Computed values

formula & functional & remark & result \\
\hline
Sr$_{0.5}$Pb$_{0.5}$Sn$_{0.5}$Ti$_{0.5}$O$_{3}$/KTaO$_{3}$ on a (001) KTaO$_{3}$ substrate & a dielectric-dependent hybrid + spin-orbit coupling & - & hole barrier from the first layer into the second 0.846 eV; calculated first layer's gap 3.815 eV; calculated second layer's gap 3.775 eV \\
β-Al1.5In0.5O3/β-Al0.5Ga1.5O3 on β-Al1.5In0.5O3(010) & a dielectric-dependent hybrid + spin-orbit coupling & this method failed a lab check: barrier for holes & hole barrier from the first layer into the second -0.323 eV \\
CdSeTe (12.5% Te)/AlAsSb (93.75% Sb) on a (110) InAs substrate & HSE06 + spin-orbit coupling & - & hole barrier from the first layer into the second -0.970 eV; calculated first layer's gap 1.232 eV; calculated second layer's gap 1.426 eV \\
AgNbO$_{3}$/KNb$_{0.5}$Sb$_{0.5}$O$_{3}$ on a (001) SrTiO$_{3}$ substrate & a dielectric-dependent hybrid + spin-orbit coupling & - & hole barrier from the first layer into the second 1.383 eV; calculated first layer's gap 2.178 eV; calculated second layer's gap 4.954 eV \\
KNbO$_{3}$/YScO$_{3}$ on a (001) SrTiO$_{3}$ substrate & a dielectric-dependent hybrid + spin-orbit coupling & - & hole barrier from the first layer into the second 0.071 eV; calculated first layer's gap 2.983 eV; calculated second layer's gap 6.835 eV \\
ZnSe0.875Te0.125/GaAs on GaAs(110) & HSE06 + spin-orbit coupling & - & hole barrier from the first layer into the second -0.667 eV; calculated first layer's gap 2.082 eV; calculated second layer's gap 1.304 eV \\
PbHf$_{0.75}$Sn$_{0.25}$O$_{3}$/BiIn$_{0.25}$Lu$_{0.75}$O$_{3}$ on a (001) SrSnO$_{3}$ substrate & a dielectric-dependent hybrid + spin-orbit coupling & - & hole barrier from the first layer into the second -0.271 eV; calculated first layer's gap 3.119 eV; calculated second layer's gap 3.632 eV \\
PbSn0.25Ti0.75O3/K0.5Ag0.5NbO3 on AgTaO3(001) & a dielectric-dependent hybrid + spin-orbit coupling & - & hole barrier from the first layer into the second 0.579 eV; calculated first layer's gap 2.571 eV; calculated second layer's gap 2.677 eV \\
MgS/InGaAs (18.75% In) on a (110) MgS substrate & HSE06 + spin-orbit coupling & - & hole barrier from the first layer into the second -2.770 eV; calculated first layer's gap 4.539 eV; calculated second layer's gap 1.059 eV \\
SrZrO$_{3}$/SrZr$_{0.75}$Hf$_{0.25}$O$_{3}$ on a (001) SrZrO$_{3}$ substrate & a dielectric-dependent hybrid + spin-orbit coupling & - & hole barrier from the first layer into the second 0.002 eV; calculated first layer's gap 5.925 eV; calculated second layer's gap 6.027 eV \\
PbZrO3/LaScO3 on SrSnO3(001) & a dielectric-dependent hybrid + spin-orbit coupling & - & hole barrier from the first layer into the second 0.845 eV; calculated first layer's gap 3.392 eV; calculated second layer's gap 6.173 eV \\
AlGaN (6.25% Al)/AlN on a (0001) GaN substrate & HSE06 + spin-orbit coupling & this method failed a lab check: barrier for holes & hole barrier from the first layer into the second 0.453 eV \\
Sr$_{0.5}$Pb$_{0.5}$ZrO$_{3}$/BaSn$_{0.5}$Ti$_{0.5}$O$_{3}$ on a (001) PbZrO$_{3}$ substrate & a dielectric-dependent hybrid + spin-orbit coupling & - & hole barrier from the first layer into the second 0.815 eV; calculated first layer's gap 4.336 eV; calculated second layer's gap 4.548 eV \\
LaAl$_{0.75}$Sc$_{0.25}$O$_{3}$/NaTaO$_{3}$ on a (001) SrTiO$_{3}$ substrate & a dielectric-dependent hybrid + spin-orbit coupling & - & hole barrier from the first layer into the second 0.270 eV; calculated first layer's gap 6.115 eV; calculated second layer's gap 4.452 eV \\
Hg$_{0.0625}$Zn$_{0.9375}$Se$_{0.5}$Te$_{0.5}$/Al$_{0.75}$Ga$_{0.25}$As$_{0.6875}$Sb$_{0.3125}$ on a (110) InP substrate & HSE06 + spin-orbit coupling & - & hole barrier from the first layer into the second -0.448 eV; calculated first layer's gap 1.755 eV; calculated second layer's gap 1.602 eV \\
InPSb (43.75% Sb)/Cd$_{0.125}$Mg$_{0.875}$Se$_{0.5625}$Te$_{0.4375}$ on a (110) InAs substrate & HSE06 + spin-orbit coupling & - & hole barrier from the first layer into the second 1.278 eV; calculated first layer's gap 0.540 eV; calculated second layer's gap 2.660 eV \\